First-principles data

Within r2SCAN-D4//PBE0-D3(BJ), the gas-phase reaction [Ti(nPr)4]2 → 2 Ti(nPr)4 (remark: not checked against measurements; the dimer is a loose pair) is found to have a dissociation enthalpy at 298 K of 29.6 kJ/mol.
the gas-phase reaction [Sc(nPr)3]2 → 2 Sc(nPr)3 was studied in r2SCAN-D4//PBE0-D3(BJ) (remark: not checked against measurements), where its dissociation enthalpy at 298 K equals 175.6 kJ/mol.
Within ωB97M-V//PBE0-D3(BJ), the gas-phase reaction [Mg(vinyl)2]2 → 2 Mg(vinyl)2 (remark: not checked against measurements) is found to have a dissociation enthalpy at 298 K of 138.9 kJ/mol, a Gibbs energy of reaction at 298 K and 1 bar of 80 kJ/mol, a Gibbs energy of reaction at 500 K and 1 bar of 39 kJ/mol and a Gibbs energy of reaction at 700 K and 1 bar of -1 kJ/mol.
the gas-phase reaction [PbI2]2 → 2 PbI2 was studied in ωB97M(2)//PBE0-D3(BJ) (remark: not checked against measurements), where its dissociation enthalpy at 298 K equals 117.4 kJ/mol.